Crystal  Symmetry  Theory  Maximum atomic magnetic moment μ_max [μ_B]  Saturation magnetisation μ_0M_s [T]  abs(P(E_F)) [%]  Energy of the lowest non-ferromagnetic order relative to the ferromagnetic state [meV per magnetic atom]
Y2Mg2In  I4/mmm  DFT (r2SCAN)  0.15  0.00  0.0  -5
CrNiB3  Cmcm  DFT (r2SCAN)  1.75  0.00  0.0  -80.7